[optB88-vdW] Sn2CGe in P-4m2: calculated VBM–CBM gap = 0.0 eV